DFT results

| Formula | Symmetry | Functional | V/N [Å^3/atom] |
|---|---|---|---|
| NaRbTa2S4 | No. 164 | PET-MAD-S 1.6 (machine-learned potential) | 19.4 |
| Ca2ScTaO6 | No. 225 | r2SCAN+D3(BJ)-ATM | 12.7 |